DFT results

1. orthorhombic Ti2ZnGa3 (Cmmm): r2SCAN density of states within about 0.2 eV of the Fermi level 0.403 states/eV per atom
2. SbTeSe3 (P21/m), at 4.5 GPa: r2SCAN+D4 density of states within about 0.2 eV of the Fermi level 0.148 states/eV per atom
3. bcc Sr: optB88-vdW density of states within about 0.2 eV of the Fermi level 1.050 states/eV per atom, mean Fermi velocity 3.077 10⁵ m/s
4. tetragonal YB2C2 (P4/mbm): PBEsol density of states within about 0.2 eV of the Fermi level 0.176 states/eV per atom
5. Cr2SbTe6 (P-31m): PBEsol density of states within about 0.2 eV of the Fermi level 0.524 states/eV per atom, spin polarisation near the Fermi level -11.12 %, largest spin moment on one atom 2.631 μB, magnetocrystalline anisotropy (positive for an easy axis) -0.076 meV/atom, magnetocrystalline anisotropy per volume (positive for an easy axis) -0.456 MJ/m³, orbital moment of the most magnetic element 0.019 μB
6. Ti2TaCu6 (P6/mmm), at 6 GPa: TM density of states within about 0.2 eV of the Fermi level 0.466 states/eV per atom
7. tetragonal Ba5In (P4/mmm), +1% uniaxial strain along [100]: r2SCAN density of states within about 0.2 eV of the Fermi level 1.437 states/eV per atom, energy relative to the unstrained cell 0.253 meV/atom, uniaxial stress, positive in tension 0.195 GPa
8. orthorhombic Mn2Fe5Ni (Imm2): PBEsol density of states within about 0.2 eV of the Fermi level 1.168 states/eV per atom, spin polarisation near the Fermi level 4.84 %, largest spin moment on one atom 1.649 μB
9. hexagonal Zr6CrSb2 (P-62m), -1.5% uniaxial strain along [1-100]: LDA density of states within about 0.2 eV of the Fermi level 0.912 states/eV per atom
10. tetragonal ordered LuW0.5Mo0.5 (P4mm): PBEsol density of states within about 0.2 eV of the Fermi level 0.799 states/eV per atom, mean Fermi velocity 3.486 10⁵ m/s
11. tetragonal V2CoNiSi2 (P-4m2), -1% biaxial strain in the (001) plane: mBEEF density of states within about 0.2 eV of the Fermi level 0.551 states/eV per atom, largest spin moment on one atom 0.619 μB
12. orthorhombic Bi5As4Te (Immm), at 2 GPa: mBEEF density of states within about 0.2 eV of the Fermi level 0.349 states/eV per atom
13. rock-salt CdTe (Fm-3m): r2SCAN density of states within about 0.2 eV of the Fermi level 0.413 states/eV per atom, mean Fermi velocity 5.086 10⁵ m/s
14. tetragonal Co2NiGa3 (P4/mmm), -1.5% biaxial strain in the (001) plane, other dimensions held: OFR2 density of states within about 0.2 eV of the Fermi level 0.438 states/eV per atom, energy relative to the unstrained cell 8.049 meV/atom, mean in-plane stress, positive in tension -6.631 GPa
15. cubic Au2Si (Fm-3m): OFR2 density of states within about 0.2 eV of the Fermi level 0.360 states/eV per atom, mean Fermi velocity 11.62 10⁵ m/s
16. monoclinic TiWIrCu (Pm), on the lattice of TiWNiCu: HSE06 density of states within about 0.2 eV of the Fermi level 0.465 states/eV per atom
17. orthorhombic BaCu2O3 (Cmmm), +0.5% biaxial strain in the (001) plane: vdW-DF-C09 density of states within about 0.2 eV of the Fermi level 0.302 states/eV per atom
18. tetragonal Co4PtAl5 (P4/mmm), +1.6% biaxial strain in the (001) plane: PBEsol density of states within about 0.2 eV of the Fermi level 0.502 states/eV per atom, energy relative to the unstrained cell 5.105 meV/atom, mean in-plane stress, positive in tension 4.005 GPa
19. orthorhombic Ca2Co2SiN (Immm), -1.5% biaxial strain in the (010) plane: PBEsol density of states within about 0.2 eV of the Fermi level 0.505 states/eV per atom, energy relative to the unstrained cell 4.318 meV/atom, mean in-plane stress, positive in tension -2.879 GPa
20. monoclinic Ag2AuSb4 (C2/m), -1% biaxial strain in the (001) plane: TM density of states within about 0.2 eV of the Fermi level 0.531 states/eV per atom
21. hexagonal UFeAl (P-62m): LDA density of states within about 0.2 eV of the Fermi level 1.827 states/eV per atom, largest spin moment on one atom 0.000 μB
22. tetragonal CoCuAuNi2 (P4mm), +1.6% biaxial strain in the (001) plane: PBEsol density of states within about 0.2 eV of the Fermi level 0.979 states/eV per atom, spin polarisation near the Fermi level -58.12 %, largest spin moment on one atom 1.809 μB, energy relative to the unstrained cell 1.996 meV/atom, mean in-plane stress, positive in tension 1.368 GPa
23. tetragonal HgGaSe2 (I4/mcm), at 4 GPa: optB88-vdW density of states within about 0.2 eV of the Fermi level 0.383 states/eV per atom
24. orthorhombic LaEuAg2Cu2Ge4 (C222): HSE06 density of states within about 0.2 eV of the Fermi level 0.233 states/eV per atom, spin polarisation near the Fermi level 4.97 %, largest spin moment on one atom 6.934 μB
25. orthorhombic Co2S (Cmcm): r2SCAN+D3(BJ) density of states within about 0.2 eV of the Fermi level 0.851 states/eV per atom
26. rhombohedral AsSe2 (R-3m): HSE12s density of states within about 0.2 eV of the Fermi level 0.469 states/eV per atom
27. trigonal Ge2Ga2S5 (P-3m1), -3.6% biaxial strain in the (0001) plane, other dimensions held: SCAN density of states within about 0.2 eV of the Fermi level 0.134 states/eV per atom
28. rhombohedral Mo2RuCo3 (R-3m): WC density of states within about 0.2 eV of the Fermi level 1.516 states/eV per atom, spin polarisation near the Fermi level -23.23 %, largest spin moment on one atom 0.905 μB
29. cubic PdPt3In4 (Im-3m), +1.5% uniaxial strain along [110], other dimensions held: BLYP density of states within about 0.2 eV of the Fermi level 0.377 states/eV per atom
30. tetragonal SmSnO (P4/nmm): PBEsol density of states within about 0.2 eV of the Fermi level 3.038 states/eV per atom, spin polarisation near the Fermi level 87.39 %, largest spin moment on one atom 5.099 μB
31. monoclinic ordered Sb2S0.5Se2.5 (C2/m), -3.6% biaxial strain in the (001) plane: TPSS density of states within about 0.2 eV of the Fermi level 0.221 states/eV per atom
32. monoclinic NbPt2S4Se2 (C2/m), at 6 GPa: HSE06+D3(BJ) density of states within about 0.2 eV of the Fermi level 0.228 states/eV per atom